Computed values

- one adsorbed In atom on an Rh(110) substrate: transition-state theory on PBEsol (remark: the same calculation in r2SCAN+rVV10 missed its lab check on barriers) Γ_hop per path in the second easiest direction at 25 °C 1.5e-06 s⁻¹, Γ_hop per path in the second easiest direction at 100 °C 0.0072 s⁻¹, Γ_hop per path in the second easiest direction at 250 °C 110 s⁻¹, Γ_hop per path in the second easiest direction at 400 °C 24000 s⁻¹
- a single Na adatom on bare Si(100), with buckled dimers (p(2×2)): transition-state theory on r2SCAN+rVV10 (remark: this method missed its lab check on barriers; probably depends on the cell's size; may depend on the cell and k-mesh) Γ_hop per path in the second easiest direction at 25 °C 1.3e+07 s⁻¹, Γ_hop per path in the second easiest direction at 100 °C 1.3e+08 s⁻¹, Γ_hop per path in the second easiest direction at 250 °C 1.8e+09 s⁻¹, Γ_hop per path in the second easiest direction at 400 °C 7.6e+09 s⁻¹
- a single Ni adatom on bare β-Mo2N(001): transition-state theory on rev-vdW-DF2 (remark: the same calculation in r2SCAN+rVV10 missed its lab check on barriers) Γ_hop per path in the second easiest direction at 25 °C 0.00011 s⁻¹, Γ_hop per path in the second easiest direction at 100 °C 0.20 s⁻¹, Γ_hop per path in the second easiest direction at 250 °C 1000 s⁻¹, Γ_hop per path in the second easiest direction at 400 °C 120000 s⁻¹
- a single Sn adatom on Ru(10-10): transition-state theory on r2SCAN+rVV10 with PBEsol's prefactor (remark: this method missed its lab check on barriers; the slab's magnetism may be an artefact) Γ_hop per path in the second easiest direction at 25 °C 2.2e-08 s⁻¹, Γ_hop per path in the second easiest direction at 100 °C 0.00023 s⁻¹, Γ_hop per path in the second easiest direction at 250 °C 8.4 s⁻¹, Γ_hop per path in the second easiest direction at 400 °C 2800 s⁻¹
- In/c-TaN(100) (single adatom, clean distorted surface): transition-state theory on r2SCAN+rVV10 with rev-vdW-DF2's prefactor (remark: this method missed its lab check on barriers; the slab's magnetism may be an artefact; a soft, vacancy-free slab, unlike the real crystal) Γ_hop per path in the second easiest direction at 25 °C 7100 s⁻¹, Γ_hop per path in the second easiest direction at 100 °C 330000 s⁻¹, Γ_hop per path in the second easiest direction at 250 °C 2.6e+07 s⁻¹, Γ_hop per path in the second easiest direction at 400 °C 2.9e+08 s⁻¹